Simulation summary

Q: What does TPSS give for the (110) surface plane of cubic lithium antimonide (18.5 Å thick film) (remark: doubtful: it includes the strain energy of another functional's geometry)?
A: The surface energy per unit area is 0.6 J/m2.

Task: estimate the DFT (LDA) result for the (001) surface plane of WMo2Si6 (C222) (6.6 Å thick film) (remark: doubtful: it includes the strain energy of another functional's geometry).
Answer: surface energy per unit area 2.3 J/m2

Task: estimate the PET-OMAD-S (machine-learned potential) result for the (110) surface plane of HfZr2N3 (I4/mmm) (9.2 Å thick film).
Answer: surface energy per unit area 1.4 J/m2

Q: What does DFT-PBEsol give for the (110) surface of PtNiGeSi (Pmm2) (4.7 Å film)?
A: The surface energy per unit area is 0.8 J/m2.

Task: estimate the vdW-DF-cx result for the (010) surface plane of Sc2AlN3 (C2/c) (13.9 Å thick film) (remark: doubtful: it includes the strain energy of another functional's geometry).
Answer: surface energy per unit area 3.0 J/m2

Q: What does DFT-r2SCAN give for the (010) surface of WGeSi (Cm) (6.9 Å film) (remark: doubtful: it includes the strain energy of another functional's geometry)?
A: The surface energy per unit area is 2.1 J/m2.

Task: estimate the PET-OMAD-S+D3(BJ) (machine-learned potential) result for the (100) surface of Ga2AlSb3 (I-4m2) (6.6 Å film).
Answer: surface energy per unit area 0.8 J/m2

Task: estimate the PBE+D4 result for the (100) surface of CsRbO2 (Imm2) (10.5 Å film) (remark: doubtful: it includes the strain energy of another functional's geometry).
Answer: surface energy per unit area 0.4 J/m2

Task: estimate the DFT-PBE result for the (110) surface plane of VPdNi (Imm2) (10.8 Å thick film).
Answer: surface energy per unit area 1.9 J/m2

Q: What does DFT-PBE give for the (11-20) surface of GaAlAsSb (P3m1) (6.3 Å film)?
A: The surface energy per unit area is 0.5 J/m2.

Task: estimate the revPBE result for the (110) surface plane of zinc-blende iron mononitride (7.5 Å thick film) (remark: doubtful).
Answer: surface energy per unit area 1.3 J/m2

Q: What does DFT-PBE give for the (001) surface plane of pyrite platinum diphosphide (8.6 Å thick film) (remark: doubtful: it includes the strain energy of another functional's geometry)?
A: The surface energy per unit area is 1.5 J/m2.

Q: What does DFT-PBEsol give for the (001) surface plane of Ni3Al4 (C2/m) (9.0 Å thick film)?
A: The surface energy per unit area is 1.6 J/m2.

Task: estimate the DFT-PBEsol result for the (100) surface plane of zinc metastannate (C2/m) (6.3 Å thick film) (remark: doubtful: it includes the strain energy of another functional's geometry).
Answer: surface energy per unit area 0.8 J/m2

Task: estimate the SevenNet-0 (machine-learned potential) result for the (0001) surface plane of ilmenite-type magnesium metasilicate (13.7 Å thick film).
Answer: surface energy per unit area 1.0 J/m2

Q: What does DFT-PBE give for the (111) surface of fluorite-type PtSn2 (Fm-3m) (11.2 Å film) (remark: doubtful: it includes the strain energy of another functional's geometry)?
A: The surface energy per unit area is 0.4 J/m2.

Q: What does DFT-r2SCAN give for the (010) surface plane of Na6ZnSn2 (C2/m) (8.2 Å thick film)?
A: The surface energy per unit area is 0.5 J/m2.

Task: estimate the PET-OMat-S (machine-learned potential) result for the (11-20) surface of InGa2Sb2As (P3m1) (4.3 Å film).
Answer: surface energy per unit area 0.3 J/m2

Task: estimate the DFT-PBE result for the (110) surface of CoCuAl2 (P4/mmm) (12.2 Å film).
Answer: surface energy per unit area 1.5 J/m2

Q: What does DFT-PBE give for the (100) surface of Ga4AlP5 (I-4) (8.7 Å film)?
A: The surface energy per unit area is 1.1 J/m2.

Task: estimate the PET-OMAD-S (machine-learned potential) result for the (100) surface plane of tetragonal tin monophosphide (11.6 Å thick film).
Answer: surface energy per unit area 0.7 J/m2

Q: What does DFT-PBE give for the (010) surface of Hf4CN (Cmmm) (15.1 Å film) (remark: doubtful: it includes the strain energy of another functional's geometry)?
A: The surface energy per unit area is 2.2 J/m2.

Q: What does DFT (LDA) give for the (11-20) surface plane of SrInAl2Sb (P3m1) (6.8 Å thick film) (remark: doubtful: it includes the strain energy of another functional's geometry)?
A: The surface energy per unit area is 0.6 J/m2.

Q: What does DFT-PBEsol give for the (010) surface of Zn2SiO4 (Pbam) (14.0 Å film)?
A: The surface energy per unit area is 1.0 J/m2.